Calculated properties

Q: What does r²SCAN+rVV10 give for La2YFeBi (P4/mmm)?
A: The electronic density of states N(EF) with SO coupling is 0.68 per eV per atom.

Q: What does DFT (r2SCAN) give for Hf2WNi (P4/mmm)?
A: The electronic density of states N(EF) with SO coupling is 0.81 per eV per atom and the atomization energy per atom with SOC is 6.19 eV atom⁻¹.

Q: What does DFT (r2SCAN) give for Ru2Ir3 (P21/m)?
A: The electronic density of states N(EF) with SO coupling is 0.98 per eV per atom and the atomization energy per atom with SOC is 6.30 eV atom⁻¹.

Q: What does DFT (r2SCAN) give for Pt9NiHf2 (P4/mmm)?
A: The electronic density of states N(EF) with SO coupling is 0.65 per eV per atom and the atomization energy per atom with SOC is 6.02 eV atom⁻¹.

Task: estimate the DFT (r2SCAN) result for NbHfCS (P-6m2).
Answer: electronic density of states N(EF) with SO coupling 0.33 per eV per atom and atomization energy per atom with SOC 6.95 eV atom⁻¹

Task: estimate the DFT (r2SCAN) result for SnAu14Ag (P4/mmm).
Answer: electronic density of states N(EF) with SO coupling 0.35 per eV per atom

Task: estimate the DFT (r2SCAN) result for Pt4Mg7Ca3 (C2/m).
Answer: electronic density of states N(EF) with SO coupling 0.40 per eV per atom and atomization energy per atom with SOC 3.46 eV atom⁻¹

Task: estimate the r²SCAN+rVV10 result for SnRuSb6 (C2/m).
Answer: electronic density of states N(EF) with SO coupling 0.30 per eV per atom

Q: What does DFT (r2SCAN) give for PtSc6As2 (P-62m)?
A: The electronic density of states N(EF) with SO coupling is 0.63 per eV per atom.

Q: What does DFT (r2SCAN) give for NiFeTa4 (I422)?
A: The electronic density of states N(EF) with SO coupling is 0.84 per eV per atom and the atomization energy per atom with SOC is 6.67 eV atom⁻¹.

Q: What does DFT (r2SCAN) give for Sn6V6Ho (P6/mmm)?
A: The electronic density of states N(EF) with SO coupling is 0.31 per eV per atom.

Q: What does DFT (r2SCAN) give for SnRh5Mn2B2 (P4/mbm)?
A: The electronic density of states N(EF) with SO coupling is 0.19 per eV per atom.

Q: What does DFT (r2SCAN) give for Ti6CrSb2 (P-62m)?
A: The electronic density of states N(EF) with SO coupling is 0.72 per eV per atom.

Task: estimate the DFT (r2SCAN) result for Pt3Ni2Ge (Cmmm).
Answer: electronic density of states N(EF) with SO coupling 0.74 per eV per atom

Q: What does DFT (r2SCAN) give for Cr8VTa3 (P3m1)?
A: The electronic density of states N(EF) with SO coupling is 0.86 per eV per atom and the atomization energy per atom with SOC is 4.47 eV atom⁻¹.

Task: estimate the DFT (r2SCAN) result for Mn9W2Sc (C2).
Answer: electronic density of states N(EF) with SO coupling 0.72 per eV per atom and atomization energy per atom with SOC 3.90 eV atom⁻¹

Q: What does DFT (r2SCAN) give for HfTiMo4 (F-43m)?
A: The electronic density of states N(EF) with SO coupling is 0.50 per eV per atom.

Task: estimate the DFT (r2SCAN) result for Sn2Pd6S (P-62m).
Answer: electronic density of states N(EF) with SO coupling 0.30 per eV per atom

Task: estimate the r²SCAN+rVV10 result for SnBi2AgSe4 (P2/m).
Answer: electronic density of states N(EF) with SO coupling 0.31 per eV per atom

Q: What does DFT (r2SCAN) give for Ag3AmS3 (R-3)?
A: The electronic density of states N(EF) with SO coupling is 0.59 per eV per atom.

Task: estimate the DFT (r2SCAN) result for cubic TaSrO3.
Answer: electronic density of states N(EF) with SO coupling 0.22 per eV per atom

Q: What does DFT (r2SCAN) give for Zr2HfYN4 (R3m)?
A: The electronic density of states N(EF) with SO coupling is 0.29 per eV per atom and the atomization energy per atom with SOC is 7.00 eV atom⁻¹.

Q: What does r²SCAN+rVV10 give for ZrInTe2 (P-3m1)?
A: The electronic density of states N(EF) with SO coupling is 0.40 per eV per atom.

Task: estimate the DFT (r2SCAN) result for HgMnIO6 (C2).
Answer: electronic density of states N(EF) with SO coupling 0.09 per eV per atom